First-principles data

Ba6BiB3S12 in P21/c, no. 14 | PBE0 | heat of formation: -1.6 eV/atom